DFT results

r2SCAN gives tetragonal Ca3LaSbTe3 [P4/mmm, #123] a computed band-gap energy of 0.3 eV.